Calculated properties

Formula & Case & Method & Remark & Result \\
\hline
amorphous SiO$_{2}$ surface bearing 4.1 Si-CH$_{3}$ groups per square nanometer & etch step (*O)3Si(CH3) + HF(g) + HF(g) → (*O)2SiF(CH3) + *OH + HF(g) (HF breaking the Si-O back bond, with a second HF as the proton's relay), scission of the 1.62 Å bond at the Si with starting bonds Si-O 1.62, 1.64, 1.67 Å and Si-C 1.85 Å, in-plane cell area 1.45 nm² & RPBE//r2SCAN+rVV10 & r2SCAN+rVV10 missed its lab check on barriers; may include the release of crowding strain; one patch of a glass that a learned potential made; one site of one small amorphous model & E$_{a}$ (from the adsorbed state) 1.01 eV; energy of the transition state with respect to the infinitely separated reactants 0.60 eV; reverse barrier from the adsorbed products 0.79 eV \\
Si(001)-(2×1):Br surface, apart from the reacting sites & reaction PH3(g) → PH2* + H* (dissociative adsorption) at the two atoms of one dimer (bare Si and bare Si), surface cell area 2.36 nm² & HSE06-D3(BJ)//r2SCAN+rVV10 with a ωB97M-V cluster correction & r2SCAN+rVV10 missed its lab check on barriers & E$_{a}$ from the adsorbed state 0.98 eV; E$_{TS}$ − E(separated reactants) -0.51 eV; reverse reaction barrier 2.03 eV \\